Al-substituted InP (F-43m, In-site dopant fraction 6.25%, dopant concentration 1.2×10²¹ cm⁻³), neutral dopants in a periodic supercell, lattice constants fixed at the undoped r2SCAN+rVV10 values, without SOC; TASK on r2SCAN geometries (remark: not checked against measurements); dopant scattering potential for electrons (rms matrix element times cell volume, between states 1.07 Å⁻¹ apart and 0.81 eV from the band edge) 28 eV Å³
2H-WS2 (P63/mmc) with Te on 6.25% of the S sites (2.3×10²¹ cm⁻³), bulk layered crystal, periodic array of neutral dopants, at the undoped r2SCAN+rVV10 lattice, no spin-orbit coupling; TASK on r2SCAN+rVV10 geometries (remark: not checked against measurements); dopant scattering potential for electrons (rms matrix element times cell volume, between states 1.14 Å⁻¹ apart and 0.01 eV from the band edge) 14 eV Å³
tungsten-doped TiO2 in the anatase (I41/amd) structure (W on 3.12% of Ti sites, 9.1×10²⁰ W atoms per cm³), periodic charge-neutral doping, pristine r2SCAN lattice constants, SOC not included; TASK on r2SCAN geometries (remark: not checked against measurements); dopant scattering potential for electrons (rms matrix element times cell volume, between states 0.66 Å⁻¹ apart and 0.12 eV from the band edge) 44 eV Å³
Si-substituted BAs (F-43m, B-site dopant fraction 6.25%, dopant concentration 2.3×10²¹ cm⁻³), periodic charge-neutral doping, pristine r2SCAN lattice constants, SOC not included; DFT-r2SCAN (remark: not checked against measurements); dopant scattering potential for electrons (rms matrix element times cell volume, between states 1.31 Å⁻¹ apart and 0.22 eV from the band edge) 27 eV Å³
F-doped 2H-MoSe2 (P63/mmc) with 1% of Se sites substituted (3.2×10²⁰ cm⁻³), bulk layered, fixed cell of the undoped crystal (r2SCAN+rVV10), periodic neutral dopants, mirror-only m site, SOC excluded; r2SCAN on r2SCAN+rVV10 geometries (remark: not checked against measurements; another form is close in energy, and other methods may prefer it); dopant scattering potential for electrons (rms matrix element times cell volume, between states 0.76 Å⁻¹ apart and 0.00 eV from the band edge) 24 eV Å³
AlP (F-43m) with S on 1.56% of the P sites (3.8×10²⁰ cm⁻³), periodic array of neutral dopants, at the undoped r2SCAN lattice, no spin-orbit coupling; LAK on r2SCAN geometries (remark: not checked against measurements); dopant scattering potential for electrons (rms matrix element times cell volume, between states 1.15 Å⁻¹ apart and 0.00 eV from the band edge) 67 eV Å³
O-substituted BP (F-43m, P-site dopant fraction 6.25%, dopant concentration 2.7×10²¹ cm⁻³), ordered doping, neutral 3m-symmetry centers, lattice parameters constrained to undoped r2SCAN values, excluding spin-orbit coupling; TASK on r2SCAN geometries (remark: not checked against measurements); dopant scattering potential for electrons (rms matrix element times cell volume, between states 1.39 Å⁻¹ apart and 0.10 eV from the band edge) 14 eV Å³
InN (space group P6_3mc) doped with 4.5×10²⁰ cm⁻³ of Ge replacing 1.39% of the In atoms, periodic charge-neutral doping, pristine r2SCAN lattice constants, SOC not included; TASK on r2SCAN geometries (remark: not checked against measurements); dopant scattering potential for electrons (rms matrix element times cell volume, between states 0.37 Å⁻¹ apart and 0.90 eV from the band edge) 40 eV Å³
InGaZnO4:Ta (R3m) at a doping concentration of 7.7×10²⁰ cm⁻³ (6.25% of Zn replaced), host crystal with unmixed Ga and Zn layers at its undoped r2SCAN lattice constants, regularly spaced neutral dopants on sites with mirror symmetry only, without spin-orbit effects; DFT-r2SCAN (remark: not checked against measurements); dopant scattering potential for electrons (rms matrix element times cell volume, between states 0.60 Å⁻¹ apart and 1.09 eV from the band edge) 27 eV Å³
MgZnO2 (Pmc2₁) with Zr replacing 3.12% of the Mg atoms, a dopant density of 6.6×10²⁰ cm⁻³, long-range-ordered alloy, regularly spaced neutral dopants, constrained to the pristine r2SCAN cell, no SO coupling; DFT-r2SCAN (remark: not checked against measurements); dopant scattering potential for electrons (rms matrix element times cell volume, between states 0.56 Å⁻¹ apart and 0.78 eV from the band edge) 89 eV Å³
In-site-doped In2O3 (Ia-3) with [P]/([P] + [In]) = 3.12% (9.5×10²⁰ cm⁻³), neutral impurity under periodic boundary conditions, site surrounded by 6 O, site-symmetry group 2, cell held at the undoped r2SCAN lattice, without spin-orbit coupling; HSE06 on r2SCAN geometries (remark: not checked against measurements); dopant scattering potential for electrons (rms matrix element times cell volume, between states 0.62 Å⁻¹ apart and 1.21 eV from the band edge) 8 eV Å³
GaSb (F-43m) with Si on 3.12% of the Ga sites (5.5×10²⁰ cm⁻³), periodic array of neutral dopants, at the undoped r2SCAN+rVV10 lattice, no spin-orbit coupling; DFT-r2SCAN (remark: not checked against measurements); dopant scattering potential for electrons (rms matrix element times cell volume, between states 0.89 Å⁻¹ apart and 0.14 eV from the band edge) 88 eV Å³
In2O3 (Ia-3) with Si on 1.56% of the In sites (4.8×10²⁰ cm⁻³), periodic array of neutral dopants, site beside 6 O, at the undoped r2SCAN lattice, site symmetry -3, no spin-orbit coupling; DFT-r2SCAN (remark: not checked against measurements; another form is close in energy, and other methods may prefer it); dopant scattering potential for electrons (rms matrix element times cell volume, between states 0.54 Å⁻¹ apart and 0.99 eV from the band edge) 8 eV Å³
Lu-substituted InGaZnO4 (R3m, 11.1% of the Zn sublattice, 1.4×10²¹ cm⁻³), ordered uncharged dopants in a crystal with separate gallium and zinc layers, r2SCAN-optimized lattice of the undoped material, spin-orbit effects ignored; TASK on r2SCAN geometries (remark: not checked against measurements); dopant scattering potential for electrons (rms matrix element times cell volume, between states 0.73 Å⁻¹ apart and 1.51 eV from the band edge) 8 eV Å³
Cl-doped 2H-WSe2 (P63/mmc) with 2.08% of Se sites substituted (6.7×10²⁰ cm⁻³), layered crystal in bulk form, neutral dopant superlattice, r2SCAN+rVV10 cell parameters of the undoped host, SOC excluded; LAK on r2SCAN+rVV10 geometries (remark: not checked against measurements); dopant scattering potential for electrons (rms matrix element times cell volume, between states 0.64 Å⁻¹ apart and 0.01 eV from the band edge) 41 eV Å³
P-site-doped BP (F-43m) with 6.7×10²⁰ Te atoms per cm³ (1.56% of that sublattice), periodic charge-neutral doping, pristine r2SCAN lattice constants, SOC not included; DFT-r2SCAN (remark: not checked against measurements); dopant scattering potential for electrons (rms matrix element times cell volume, between states 0.69 Å⁻¹ apart and 0.04 eV from the band edge) 19 eV Å³